Formula; Symmetry; System; Functional; Remark; Result
germanium ditelluride; No. 14; at 6 GPa; r2SCAN+D3(BJ); -; near-Fermi-level density of states (DOS, window half-width ≈ 0.4 eV) 0.234 states/eV per atom
ordered NbSe1.5Te0.5; No. 187; -; HSE06+D3(BJ); -; "near-Fermi-level density of states (DOS, window half-width ≈ 0.4 eV) 0.660 states/eV per atom; G_Hill 22.15 GPa; Hill-averaged Young's modulus 58.95 GPa; second-order elastic constant C11 125.5 GPa; second-order elastic constant C12 76.41 GPa; second-order elastic constant C13 19.97 GPa"
TiV2Rh9; No. 164; -; rev-vdW-DF2; -; near-Fermi-level density of states (DOS, window half-width ≈ 0.4 eV) 0.718 states/eV per atom
V9TiRe2; Cmmm; -; optB88-vdW; -; near-Fermi-level density of states (DOS, window half-width ≈ 0.4 eV) 1.262 states/eV per atom
TaNb5N6; No. 189; -; DFT (LDA); -; near-Fermi-level density of states (DOS, window half-width ≈ 0.4 eV) 0.217 states/eV per atom
Zr8Co2NiPd; No. 89; -; DFT-HSE06; -; "near-Fermi-level density of states (DOS, window half-width ≈ 0.4 eV) 0.853 states/eV per atom; ω_max(Γ) of the simulation cell 209.9 1/cm; energy of mixing ΔE_mix (reference states: Zr4CoNi and Zr4CoPd, both in space group I422) -4.681 meV/atom"
Pt3C; No. 167; -; DFT-r2SCAN; -; near-Fermi-level density of states (DOS, window half-width ≈ 0.4 eV) 0.447 states/eV per atom
Co5AlIn2; No. 139; -; DFT-PBEsol; -; "near-Fermi-level density of states (DOS, window half-width ≈ 0.4 eV) 1.085 states/eV per atom; spin polarization near the Fermi level -47.31 %; G_Hill 64.00 GPa; Hill-averaged Young's modulus 170.5 GPa; ω_max(Γ) of the simulation cell 311.6 1/cm; highest spin moment of any atom 1.870 μB"
La2Co4Si3Ge; No. 38; -; DFT-PBEsol; doubtful: it relaxed to a cell whose proportions differ from the given one's by over 8%; "near-Fermi-level density of states (DOS, window half-width ≈ 0.4 eV) 0.799 states/eV per atom; G_Hill 76.62 GPa; Hill-averaged Young's modulus 191.8 GPa; ω_max(Γ) of the simulation cell 385.4 1/cm; energy of mixing ΔE_mix (reference states: LaCo2Ge2 and LaCo2Si2, both in space group I4/mmm) -0.698 meV/atom; VRH Poisson's ratio 0.252"
NiAgIn2; P-3m1; -; DFT-r2SCAN; -; "near-Fermi-level density of states (DOS, window half-width ≈ 0.4 eV) 0.458 states/eV per atom; ω_max(Γ) of the simulation cell 222.0 1/cm"
ordered NbSe0.5S1.5; No. 164; -; r2SCAN+D3(BJ); -; "near-Fermi-level density of states (DOS, window half-width ≈ 0.4 eV) 0.513 states/eV per atom; ω_max(Γ) of the simulation cell 386.4 1/cm; energy of mixing ΔE_mix (reference states: NbSe2 and NbS2, both in space group P-3m1) -0.563 meV/atom"
Ba2SrLa3Ca6; I4mm; +3% biaxial strain in the (110) plane; DFT-r2SCAN; -; "near-Fermi-level density of states (DOS, window half-width ≈ 0.4 eV) 1.445 states/eV per atom; energy relative to the unstrained structure 5.393 meV/atom; average in-plane normal stress (+ tensile, − compressive) 0.646 GPa"
TiCrMo; No. 74; -; DFT-HSE06; -; "near-Fermi-level density of states (DOS, window half-width ≈ 0.4 eV) 0.442 states/eV per atom; G_Hill 76.19 GPa; Hill-averaged Young's modulus 204.8 GPa; ω_max(Γ) of the simulation cell 387.2 1/cm; energy of mixing ΔE_mix (reference states: TiCr2 and TiMo2, both in space group Fd-3m) 27.60 meV/atom; VRH Poisson's ratio 0.344"
Mn2BiS; No. 12; -; DFT-HSE06; -; "near-Fermi-level density of states (DOS, window half-width ≈ 0.4 eV) 0.197 states/eV per atom; spin polarization near the Fermi level 1.44 %; highest spin moment of any atom 4.570 μB"
LaAu2Si2; Fmmm; -; MS0; -; near-Fermi-level density of states (DOS, window half-width ≈ 0.4 eV) 0.252 states/eV per atom
K3HfZr2Te6; No. 8; -; DFT-r2SCAN; -; "near-Fermi-level density of states (DOS, window half-width ≈ 0.4 eV) 0.522 states/eV per atom; ω_max(Γ) of the simulation cell 207.6 1/cm; energy of mixing ΔE_mix (reference states: KZrTe2 and KHfTe2, both in space group R3m) -2.180 meV/atom"